With HSE06+D3(BJ), we obtain for ZrTi4Se10 (space group P-3m1, No. 164) (at a pressure of 1 GPa) a theoretical band gap of 0.00 eV.